We ran SevenNet-l3i5 (machine-learned potential) on TaNiCu₂ (Pmmn, orthorhombic) (remark: without LO-TO splitting) and found that its highest phonon wavenumber at q = 0 (without LO–TO splitting) is 220 cm-1.
We ran MACE-MPA-0 (machine-learned potential) on Ti₂SiWC₄ (P3m1, trigonal) (remark: without LO-TO splitting) and found that its highest phonon wavenumber at q = 0 (without LO–TO splitting) is 662 cm-1.